First-principles data

Formula; Space group; Case; Theory; Remark; Result
nickel interstitial in amorphous Si3N4; -; charge +2, Fermi level at mid-gap, mean over cells' lowest sites; PBEsol on r2SCAN geometries; "not checked against measurements; a learned potential made the glass; the guest binds to a flaw of the glass in some cells"; "incorporation energy with respect to bulk Ni 2.84 eV; solution energy referenced to the isolated Ni atom -2.62 eV"
amorphous sp²-BN; -; one Cl2 molecule, at one cell's lowest site, centred 3.02 Å from the nearest atom of the undisturbed glass, closest contact Cl to N 2.34 Å; PBE0-D3(BJ) on r2SCAN+rVV10 geometries; "not checked against measurements; the glass is a bond-switching model; for the intact gas, which may also react with the glass"; insertion energy (from the gas phase, negative when bound) -0.51 eV
RuTi; Pm-3m; H trapped at a vacancy of Ti, H next to 2 Ru and 2 Ti, including the vacancy's formation, H taken from H2 gas, removed Ti referred to the pure element; r2SCAN+rVV10 on rescaled r2SCAN geometries; not checked against measurements; E_sol (no ZPE) 3.54 eV
Nb; Im-3m; interstitial N (N_i), most stable site, N next to 6 Nb, N taken from N2 gas; r²SCAN; this method missed its lab check on heats of solution; "E_sol (no ZPE) -2.85 eV; E_sol (with ZPE) -2.83 eV"
lanthanum interstitial in amorphous SiO2; -; charge +1, Fermi level at mid-gap, mean over cells' lowest sites; PBEsol on r2SCAN geometries; "not checked against measurements; a learned potential made the glass"; "incorporation energy with respect to bulk La -1.30 eV; solution energy referenced to the isolated La atom -6.05 eV"
Ru2Al3; I4/mmm; one F atom captured by the Al monovacancy, the lowest of the inequivalent Al sites, F next to 4 Al and 1 Ru, including the vacancy's formation, F taken from F2 gas, removed Al referred to the pure element; RPBE on rescaled r2SCAN geometries; not checked against measurements; "E_sol (no ZPE) 1.35 eV; zero-point-corrected dissolution energy (zero-point term from r²SCAN) 1.36 eV"
WC; P-6m2; substitutional Cu impurity at the W site (Cu_W); optB86b-vdW on r2SCAN geometries; not checked against measurements; E_sol(Cu), μ_Cu = E_bulk(Cu), μ_W = E_bulk(W) 4.60 eV
an extra Zn atom in amorphous Ta36Si14N50; -; relaxed from the largest voids, mean over sites; RPBE on r2SCAN geometries; "not checked against measurements; a learned potential made the glass; the glass settled further at some sites"; incorporation energy with respect to bulk Zn 0.98 eV